First-principles data

amorphous In-Zn-O with In:Zn = 1:1, O atom (bonded to 2 In and 2 Zn; to 1 In and 2 Zn without the defect; 3.68 Å from the defect) at interstitial H (charge +1; as a hydroxyl; nearest metals Zn at 2.5 Å, In at 2.6 Å, In at 2.6 Å, In at 2.7 Å and In at 3.1 Å) by LAK on r²SCAN geometries (remark: such values missed their lab check; a learned potential made the glass; includes a lasting rearrangement of the glass) → C_Q (e²qQ/h) of ¹⁷O -2.10 MHz
non-crystalline Ga2O3, O atom (bonded to 3 Ga; 3.94 Å from the defect) at interstitial H (charge -1; as a hydroxyl; nearest metals Ga at 2.4 Å, Ga at 2.6 Å, Ga at 3.0 Å, Ga at 3.4 Å and Ga at 3.4 Å) by r²SCAN (remark: such values missed their lab check; a learned potential made the glass; metals trap two of the electrons; includes a lasting rearrangement of the glass) → C_Q (e²qQ/h) of ¹⁷O 6.74 MHz, EFG tensor asymmetry 0.33
amorphous InGaZnO4, O atom (bonded to 1 In, 1 Ga and 1 Zn; 3.04 Å from the defect) at an O vacancy with one H 4.2 Å away (charge -1; as H on metal; the missing O was bonded to 2 In, 1 Ga and 1 Zn; the metals nearest to the vacant site are In at 1.6 Å, In at 2.0 Å, Zn at 2.2 Å, Ga at 3.3 Å and Ga at 3.4 Å) by HSE06 on r²SCAN geometries (remark: such values missed their lab check; a learned potential made the glass; metals trap two of the electrons, and in HSE06 such forms are almost never as stable as charge +1) → C_Q (e²qQ/h) of ¹⁷O 4.31 MHz
In-Ga-Zn oxide (amorphous, 2:1:3 metal atomic ratio), O atom (bonded to 4 In; 3.74 Å from the defect) at interstitial H (charge +1; as a hydroxyl; nearest metals In at 2.5 Å, Zn at 2.6 Å, In at 2.6 Å, Zn at 2.7 Å and Zn at 2.8 Å) by LAK on r²SCAN geometries (remark: such values missed their lab check; a learned potential made the glass) → C_Q (e²qQ/h) of ¹⁷O -1.28 MHz
amorphous Ga-Zn-O with Ga:Zn = 2:1, O atom (bonded to 1 Ga and 2 Zn at 1.80 to 1.95 Å), defect-free, quenched sample 8 by r²SCAN (remark: such values missed their lab check; a learned potential made the glass) → C_Q (e²qQ/h) of ¹⁷O 4.85 MHz, EFG tensor asymmetry 0.63
amorphous In-Ga-O with In:Ga = 2:1, O atom (bonded to 4 In at 2.16 to 2.21 Å), defect-free, quenched sample 8 by r²SCAN (remark: such values missed their lab check; a learned potential made the glass) → C_Q (e²qQ/h) of ¹⁷O -1.98 MHz, EFG tensor asymmetry 0.42
In-Ga-Zn oxide (amorphous, 5:1:6 metal atomic ratio), O atom (bonded to 1 In and 3 Zn; 2.96 Å from the defect) at an O vacancy holding one H (charge +1; as H on metal; the missing O was bonded to 1 In and 2 Zn; nearest metals Zn at 1.9 Å, Zn at 2.0 Å, In at 2.3 Å, Zn at 2.8 Å and Zn at 3.1 Å) by LAK on r²SCAN geometries (remark: such values missed their lab check; a learned potential made the glass; includes a lasting rearrangement of the glass) → C_Q (e²qQ/h) of ¹⁷O -1.83 MHz
amorphous Ga-Zn-O with Ga:Zn = 5:1, O atom (bonded to 2 Ga and 1 Zn; 2.74 Å from the defect) at interstitial H (charge -1; as a hydroxyl; nearest metals Ga at 2.5 Å, Ga at 2.5 Å, Ga at 2.5 Å, Zn at 2.6 Å and Ga at 3.2 Å) by HSE06 on r²SCAN geometries (remark: such values missed their lab check; a learned potential made the glass; metals trap two of the electrons) → C_Q (e²qQ/h) of ¹⁷O 5.51 MHz
amorphous In-Ga-O with In:Ga = 1:1, O atom (bonded to 2 In and 1 Ga; 3.30 Å from the defect) at interstitial H (charge +1; as a hydroxyl; nearest metals Ga at 2.5 Å, In at 2.7 Å, In at 2.7 Å, Ga at 2.8 Å and In at 3.1 Å) by HSE06 on r²SCAN geometries (remark: such values missed their lab check; a learned potential made the glass) → C_Q (e²qQ/h) of ¹⁷O 5.52 MHz
amorphous In-Ga-Zn oxide (In:Ga:Zn = 2:3:1), O atom (bonded to 3 Ga; 3.06 Å from the defect) at an O vacancy (charge 0; the missing O was bonded to 2 In and 2 Ga; nearest metals Ga at 1.6 Å, In at 2.0 Å, In at 2.2 Å, Ga at 2.2 Å and Zn at 3.5 Å) by r²SCAN (remark: such values missed their lab check; a learned potential made the glass) → C_Q (e²qQ/h) of ¹⁷O 6.20 MHz, EFG tensor asymmetry 0.08
In-Ga-Zn oxide (amorphous, 2:1:2 metal atomic ratio), O atom (bonded to 3 In and 1 Zn at 2.03 to 2.41 Å), defect-free, quenched sample 6 by r²SCAN (remark: such values missed their lab check; a learned potential made the glass) → C_Q (e²qQ/h) of ¹⁷O 2.18 MHz, EFG tensor asymmetry 0.41
amorphous In-Ga oxide (In:Ga = 1:2), O atom (bonded to 3 In; 3.22 Å from the defect) at an O vacancy holding two H (charge +2; as one H on metal and a hydroxyl; the missing O was bonded to 2 Ga; nearest metals Ga at 1.8 Å, Ga at 2.0 Å, Ga at 2.7 Å, In at 3.3 Å and In at 3.5 Å) by LAK on r²SCAN geometries (remark: such values missed their lab check; a learned potential made the glass) → C_Q (e²qQ/h) of ¹⁷O 3.95 MHz